Computed values

## β-Ga₂O₃, point defect W_Ga, Ga site surrounded by 6 O atoms averaging 2.00 Å away, m_tot(q = +1) = 2 μB, m_tot(q = 0) = 3 μB
HISS + one-dimensional multiphonon theory with HSE06 coupling results
remark: the carrier changes its orbital on the way; other routes probably dominate; such values missed their lab check badly, and real capture can be far faster
electron capture cross section by direct multiphonon emission at 300 K for the defect in charge state +1: 6.5e-14 cm²

## Cl in place of one Si atom 2.5 Å below the Si-terminated tetragonal WSi2(112) surface
BEEF-vdW on rescaled rev-vdW-DF2 geometries results
remark: the same calculation in rev-vdW-DF2 missed its lab check on pure metals; metastable, as a structure with a displaced host atom lies over 1 eV lower
reaction energy for substituting Cl for Si, consuming HCl(g) and yielding ½ H₂(g) and Si(s): 4.20 eV
E_seg (vs. equivalent site 4.4 Å deep, negative when this site is preferred): -0.07 eV